rev-vdW-DF2 predicts that adsorbed NH2 on Mo(110) with preadsorbed O at 8.0 atoms/nm² (lateral cell area: 1.12 nm²) has a d(N_ads–Mo_surf), shortest of 2.18 angstrom and a N–H bond length in the adsorbate of 1.03 angstrom.